DFT results

| compound | space group | case | method | remark | substitution energy E_sub [eV] |
|---|---|---|---|---|---|
| Nb3Au2 | I4/mmm | Fe substituting for Au, 1 in 10 | AM05 | doubtful: it includes the strain energy of another functional's geometry | 1.02 |